{"compound": "rutile TiO2", "system": "(111) film at +2% biaxial strain, space group C2/c, the ideal rutile cell's axes a ≤ b", "method": "DFT-LDA", "remark": "not checked against measurements; functionals give different space groups", "lattice parameter a [angstrom]": 4.615, "b-axis length [angstrom]": 4.615, "c-axis lattice constant [angstrom]": 2.917, "V/Z [Å^3]": 31.05, "greatest deviation of any interaxial angle from 90° [deg]": 1.3}
{"compound": "dissociative electron ionisation of isolated C6F12O (products: (CF3)2CFCO, C2F5⁺, 2 e⁻)", "system": "parent molecule: perfluoro(2-methyl-3-pentanone)", "method": "r2SCAN-D4//ωB97X-D3(BJ)", "thermochemical threshold at 0 K [eV]": 12.33}
{"compound": "reaction of [NbO(C2H3O2)(OH)2(H2O)] with H2O in water to give [NbO(C2H3O2)(OH)3(H2O)]⁻ and H⁺", "system": "ligand, in any protonation state: acetate", "method": "ωB97M-V/C-PCM//B3LYP-D4 with no outer waters and a literature proton hydration energy", "remark": "the same calculation in ωB97M-V/SMD missed its lab check", "pKa (25 °C)": 4.7}
{"compound": "amorphous In2O3", "system": "O atom (bonded to 4 In; 2.92 Å from the defect) at an O vacancy (charge +2; the missing O was bonded to 4 In; nearest metals In at 2.3 Å, In at 2.5 Å, In at 2.5 Å, In at 2.6 Å and In at 3.1 Å)", "method": "LAK on r2SCAN geometries", "remark": "such values missed their lab check; a learned potential made the glass", "¹⁷O quadrupolar coupling constant C_Q [MHz]": -2.54}
{"compound": "rhombohedral InGaZnO4 (R3m) with H substituting for 2.78% of the O (1.4×10²¹ dopants per cm³)", "system": "crystal with Ga and Zn in separate layers, periodic array of neutral dopants, site beside 1 Ga and 3 Zn, at the undoped r2SCAN lattice, site symmetry m, no spin-orbit coupling", "method": "LAK on r2SCAN geometries", "remark": "not checked against measurements", "root-mean-square matrix element for electron scattering by dopants, multiplied by the cell volume, at wavevector transfer 0.73 Å⁻¹ and 1.51 eV from the band edge [eV Å³]": 110}
{"compound": "fcc Rh(100) with one surface Rh vacancy per cell", "system": "slab supercell with a 116 Å² surface area per side", "method": "r2SCAN + Boltzmann transport", "remark": "this method missed its lab check", "1 − p, with p the Fuchs specularity parameter (0 for specular reflection)": 0.635, "one surface's contribution to (ρ − ρ0)d in a thick film [μΩ cm nm]": 4.23, "diffuse scattering cross section per defect [Å²]": 26.1, "Δ(ρt)/nd with nd in nm⁻² (clean surface as reference) [μΩ cm nm]": 1.74}
{"compound": "H-terminated Si(100)-(2×1) (one H per dimer atom) after addition of 1.7 HCl per nm²", "system": "recoil ejection of Cl from the surface, outward normal impulse on an outermost chlorine atom bound to 1 surface silicon atom, 1.18 nm² simulation cell at 0 K", "method": "r2SCAN molecular dynamics", "remark": "this method missed its lab check on differences between elements' cohesive energies", "recoil energy threshold [eV]": 4.83, "threshold recoil energy divided by the unrelaxed removal energy": 1.18}
{"compound": "Cu (copper)", "space_group": "Fm-3m", "system": "Cr_Cu", "method": "RPBE", "on-site magnetic moment of the Cr point defect, component along the net moment of the supercell [Bohr magnetons]": 3.32}
{"compound": "bare Mo(110) versus amorphous Si3N4 with 4.3 NH2 and 4.3 NH per nm²", "system": "initial uptake of MoCl5 after the inhibitor pinacolborane (100 Pa; a layer with a one-molecule gap in each cell wherever it stays), at 10 Pa precursor", "method": "transition-state theory on r2SCAN+rVV10 (no better than guessing on published processes)", "remark": "this method missed its lab check on sticking probabilities; first steps on ideal surfaces, not a film's selectivity; one patch of a glass that a learned potential made; the slab has a lower form; this approach missed its lab check on selectivity; uptake on Mo(110) is rough; uptake on Si3N4 may be too high", "base-10 logarithm of the uptake rate on Mo(110) relative to Si3N4 at 250 °C": 0.0, "base-10 logarithm of the uptake rate on Mo(110) relative to Si3N4 at 400 °C": 0.1, "base-10 logarithm of the uptake rate on Mo(110) relative to Si3N4 at 550 °C": 0.8}
{"compound": "Si-doped Cu(111)/bilayer graphene coincidence interface", "system": "substituting on the most open Cu site, one solute atom per 0.66 nm², matched at 12:13 surface cells, rotated by 16.1°, graphene strained by -1.5% and -1.5%", "method": "r2SCAN+rVV10", "remark": "not checked against measurements; an idealized interface, with no sites tried inside the graphene", "E_seg vs. substitutional solute in bulk Cu (E_seg < 0: segregation favored) [eV]": -0.40}
{"compound": "zinc-blende boron nitride", "system": "W interstitial migration, path: the lowest for long-range travel, charge +2", "method": "DFT (PBEsol)", "remark": "a rival form or path lies close; not checked against measurements", "migration volume (positive if pressure raises the barrier) [Å^3]": -1.9, "rate of change of the diffusion barrier with equibiaxial tensile strain in the (001) plane, lowest value over orientations [meV/%]": 52, "maximum ∂Em/∂ε_biax over orientations, (001) plane, tensile strain positive [meV/%]": 80, "lowest (signed) strain coefficient of the migration energy among orientations, under uniaxial tension along [110] [meV/%]": -6, "maximum strain derivative of the migration barrier over orientations, uniaxial stress along [110] (tensile strain positive) [meV/%]": 86}
{"compound": "pristine Pt(111)", "system": "reaction Hf(NMe2)4 → Hf(NMe2)3* + NMe2* (Hf(NMe2)4 = tetrakis(dimethylamido)hafnium), 1.07 nm² surface unit cell", "method": "RPBE//r2SCAN+rVV10", "remark": "not checked against measurements; its electronic state is in doubt", "reaction energy to the adsorbed products relative to the separated reactants (annealed surface) [eV]": 0.39}
{"compound": "wurtzite-type AlN with La substituting 25% of the cations in c-axis-oriented columns", "system": "stress-free conditions, Al36La12N48 computational cell, concerted polarization reversal of the whole cell via the layered hexagonal geometry", "method": "DFT-LDA", "remark": "not checked against measurements", "switching barrier Eb [meV per formula unit]": 313.3, "energy of the switched state referenced to the as-built state, dopants staying on the same sites [meV per formula unit]": -0.1, "half of the polarisation reversal 2P_s along the c-axis [μC/cm²]": 115.9}
{"compound": "RuAl (ruthenium aluminide)", "space_group": "Pm-3m", "system": "step (edge ∥ [010]) on the (100) surface (Al termination), unreconstructed, one layer high, from the vicinal (301) surface with terraces 8.9 Å wide, second lowest-energy edge termination in PBEsol at midway chemical potentials, whose least coordinated atom is Al with 8 neighbours, with 0.5 fewer Al atoms per period than the crystal and its terraces would have", "method": "DFT (PBEsol)", "reduction in step energy per period due to relaxation [meV]": -212, "additional missing neighbours per period along the step compared with the terraces (within 3.09 Å)": 2, "translational period parallel to the ledge [angstrom]": 2.98, "step height [angstrom]": 2.98}
{"compound": "amorphous Ta3N5", "system": "reaction Ta-N + H2O → Ta-OH + H-N of one molecule with one Ta-N bond, at one 1.93 Å bond picked for a low transition state and for a low product, with the attacked Ta bonded to 6 N, and the leaving N to 2 Ta at an angle of 145° to the bond", "method": "rev-vdW-DF2 on r2SCAN+rVV10 geometries", "remark": "the same calculation in r2SCAN+rVV10 missed its lab check on reaction energies; a learned potential made the glass; other bonds change too; the search is unsure in glasses with a metal; the attacked bond doesn't fully break", "energy change on reaction, starting from the free gas and the gas-free glass (negative when favoured) [eV]": -1.30}
{"compound": "α-quartz silica", "space_group": "P3_221", "system": "Ga_Si–H_i, charge 0, atom: O with 1 Si at 1.59 Å and 1 Ga at 1.77 Å, 1.8 Å from the defect", "method": "r2SCAN meta-GGA", "ground-state q_Bader(O) [e]": -1.48, "O Bader charge variation ΔQ with respect to the perfect lattice [e]": 0.15}
{"compound": "gaseous MoCl5(NH2)", "method": "PBE0-D3(BJ)", "permanent dipole moment [D]": 3.44, "orbital energy of the HOMO [eV]": -8.43, "calculated HOMO/LUMO gap, ΔEH-L [eV]": 3.16, "zero-point vibrational correction [kJ/mol]": 87.9, "S°_298 [J/(mol K)]": 435, "calculated harmonic wavenumber of the strongest IR absorption band [1/cm]": 391}
{"compound": "antipolar orthorhombic (Pbca) HfO2 with Ba on 3.12% of the cation sites and compensating vacancies on 1.56% of the O sites", "system": "clamped to the polar phase's (111) plane at -3% biaxial strain, in its own lowest orientation, one quasi-random Hf31BaO63 cell", "method": "r2SCAN+rVV10", "crystal volume per cation-sublattice site [Å^3]": 32.20, "half the trace of the in-plane stress tensor (tensile positive) [GPa]": -11.7}
{"compound": "Al", "space_group": "Fm-3m", "method": "HSE06 hybrid DFT", "remark": "not checked against measurements", "SF, summed over both spins [Å⁻²]": 58.8, "vF (Fermi-surface average) [×10⁵ m/s]": 17.9, "DOS at EF [states/(eV atom)]": 0.350}
{"compound": "HfNiGe", "space_group": "Pnma", "system": "r2SCAN-optimized geometry with lattice parameters b < a < c", "method": "DFT (PBEsol)", "Sharvin conductance per unit area through the (001) plane [×10¹⁵ S/m²]": 0.0716, "Sharvin conductance per unit area through the (100) plane [×10¹⁵ S/m²]": 0.0533, "Sharvin conductance per unit area through the (010) plane [×10¹⁵ S/m²]": 0.0857, "Sharvin conductance per unit area through the (110) plane [×10¹⁵ S/m²]": 0.0805, "Sharvin conductance per unit area through the (101) plane [×10¹⁵ S/m²]": 0.0681, "Sharvin conductance per unit area through the (011) plane [×10¹⁵ S/m²]": 0.0835}
{"compound": "CH3NH2(ads) → CH3(ads) + NH2(ads) on W(110)", "method": "harmonic transition-state theory on r2SCAN+rVV10//rev-vdW-DF2", "remark": "the same calculation in rev-vdW-DF2 missed its lab check on barriers; only an estimate, as no saddle converged", "200 °C forward rate constant, log10(k/s⁻¹)": 1.1, "300 °C forward rate constant, log10(k/s⁻¹)": 2.9, "400 °C forward rate constant, log10(k/s⁻¹)": 4.3, "log10 of the reverse reaction rate per site in s⁻¹ at unit coverages and 300 °C": -10.6, "log10 of the reactive sticking coefficient at 300 °C": -0.9}
{"compound": "tetragonal rutile tin dioxide", "system": "V_Sn, charge -2, spin 1, about Ci symmetry, nucleus: Sn with 6 O at 1.97 to 2.11 Å, 3.41 Å from the atom with the most spin, mean of 2 alike", "method": "r2SCAN on HSE06 geometries", "remark": "this charge is never the stable one", "∫(ρ↑ − ρ↓) dV over the atom's Voronoi cell [electrons]": 0.000}
{"compound": "otherwise H-covered 4H-SiC(000-1) with bilayer steps", "system": "band of the umbrella of SiH3 bonded to Si (one mode per cell) at the reacting site after the step SiH4(g) → SiH3* + H* (at an atom of a step's edge and the lower terrace's nearest (bare Si and bare C); with very narrow terraces), 2.6 nm² supercell", "method": "DFT (PBEsol)", "remark": "not checked against measurements; the product may have lower forms; rough, from few k-points", "in-plane IR intensity per cell (x + y) [km/mol]": 150}
{"compound": "GaN (gallium nitride)", "system": "Sb_N, charge +2, spin 1, about C1 symmetry, nucleus: Ga with 3 N at 1.89 to 1.90 Å and 1 Sb at 2.51 Å, 2.51 Å from the atom with the most spin", "method": "PBEsol on HSE06 geometries", "remark": "the ground state is unsure", "⁶⁹Ga quadrupolar coupling constant CQ [MHz]": 53.8, "∫(ρ↑ − ρ↓) dV over the atom's Voronoi cell [electrons]": 0.094}
{"compound": "HfZrO4", "space_group": "Pc", "system": "Cr migration by the interstitial mechanism, an ordered alloy, path: the lowest for long-range travel along one line, charge +3", "method": "r2SCAN meta-GGA", "remark": "a rival form or path lies close; not checked against measurements", "migration volume (positive if pressure raises the barrier) [Å^3]": -3.5}
{"compound": "the gas-phase ligand exchange CuI + AlH3 → CuH + AlH2I", "method": "collision-limit rate theory on PW6B95-D3(BJ)//ωB97X-D3(BJ)", "remark": "not checked against measurements; no saddle was found, and the real rate may be far lower; the pair may be trapped as a complex", "upper-bound log₁₀[k∞(100 °C)/(cm³ molec⁻¹ s⁻¹)]": -11.1, "upper-bound log₁₀[k∞(200 °C)/(cm³ molec⁻¹ s⁻¹)]": -10.6, "upper-bound log₁₀[k∞(300 °C)/(cm³ molec⁻¹ s⁻¹)]": -10.3, "upper-bound log₁₀[k∞(400 °C)/(cm³ molec⁻¹ s⁻¹)]": -10.1}
{"compound": "gaseous SnCl3(O2CH)⁻", "system": "doublet, anion of: trichloro(formato)tin", "method": "ωB97X-D3(BJ)", "minimum bond angle θ(Cl–Sn–O) [deg]": 85, "widest Cl–Sn–O angle [deg]": 146, "∠O–Sn–O [deg]": 52}
{"compound": "(CH3)3CNH adsorbate on Mo5Si3(110), Si-terminated", "method": "rev-vdW-DF2", "shortest N–Mo bond length between adsorbate and surface [angstrom]": 2.17, "r_max(C–C), adsorbate-internal bonds [angstrom]": 1.54, "d(C–N) in the adsorbate [angstrom]": 1.51}
{"compound": "HfCl4 adsorbed on amorphous HfO2 (F: 6.7 nm⁻²)", "system": "adsorbed without dissociation, 0.84/nm²", "method": "RPBE-D3//r2SCAN+rVV10", "remark": "not checked against measurements; one small patch, and a learned potential made the glass; the surface is metastable, as it has a lower form; a bond of the surface opens", "E_slab+ads − E_slab − E_ads,free [eV]": -1.09}
{"compound": "GeSi3", "space_group": "P-4m2", "system": "interstitial Mg, an ordered alloy, in the growth that favours it most, with chemical potentials relative to the elements of -0.53 eV for Mg", "method": "r2SCAN with HSE06 band edges + a hydrogenic model with r2SCAN's band mass", "remark": "a lower state may be missing; not checked against measurements", "ΔEf(q = +1) with the Fermi energy at the VBM [eV]": 2.17, "ΔEf(q = 0) with the Fermi energy at the VBM [eV]": 3.07}
{"compound": "gas-phase protolysis NiCp2 + N2H4 → Ni(NH2NH)Cp + CpH", "method": "ωB97M-V//ωB97X-D3(BJ)", "remark": "this method missed its lab check on activation energies", "ΔH‡ (298 K, triplet path, vs. separated reactants) [kJ/mol]": 132.5}
{"compound": "non-crystalline Ga-Zn oxide of metal composition Ga:Zn = 5:1", "system": "Ga atom (with a share of the trapped electrons; neighbours O at 1.86, 1.88 and 1.98 Å; nearest metal Ga at 2.38 Å; 1.7 Å from the defect) at an O vacancy holding one H (charge -1; as H on metal; the missing O was bonded to 2 Ga and 2 Zn; nearest metals Ga at 1.4 Å, Ga at 1.7 Å, Ga at 2.1 Å, Ga at 3.0 Å and Ga at 3.6 Å)", "method": "r2SCAN ΔSCF", "remark": "not checked against measurements; a learned potential made the glass; metals trap two of the electrons, and in HSE06 such forms are almost never as stable as charge +1; without the cell's charged background, about 0.2 eV higher per unit of positive charge", "EB(Ga 2p) − ⟨EB(Ga 2p, defect-free film)⟩ [eV]": -0.50}